First-principles data

With r2SCAN meta-GGA, we obtain for Ti₅TaC₃ (R3) a formation energy of -0.74 eV atom⁻¹. With r2SCAN meta-GGA, we obtain for K2TlInO4 (P2/m) a formation energy of -1.49 eV atom⁻¹. Calculations on SnHfSe₃Te (P3m1) with MS0 (remark: doubtful: it includes the strain energy of another functional's geometry) yield a formation energy of -0.72 eV atom⁻¹. With TM, we obtain for Fe₇Co₂ (P3̄1m) a formation energy of 0.24 eV atom⁻¹. Calculations on NiCrV₄ (P4/mmm) with PET-OMat-S (machine-learned potential) yield a formation energy of -0.06 eV atom⁻¹. With r²SCAN+D3(BJ)-ATM, we obtain for Nb₃Mo₅ (P4/mmm) a formation energy of -0.13 eV atom⁻¹. With PET-OMat-S (machine-learned potential), we obtain for AgZnSb (P4/nmm) a formation energy of 0.07 eV atom⁻¹. Calculations on YGaH6 (R-3m) with DFT (PBEsol) yield a formation energy of -0.05 eV atom⁻¹. With DFT (PBEsol), we obtain for AlNiRuNb (F4̄3m) a formation energy of -0.43 eV atom⁻¹. Calculations on indium monosulfide (Fmm2) with r²SCAN+D3(BJ) yield a formation energy of -0.76 eV atom⁻¹. Experimentally, InS (Pnnm) has a formation enthalpy of -33 kcal/mol (298 K). With r²SCAN+D3(BJ), we obtain for CdRb₂I₃Cl (Immm) a formation energy of -1.60 eV atom⁻¹. Calculations on Zn₄MgS₅ (R3m) with rev-vdW-DF2 (remark: doubtful: it includes the strain energy of another functional's geometry) yield a formation energy of -1.03 eV atom⁻¹.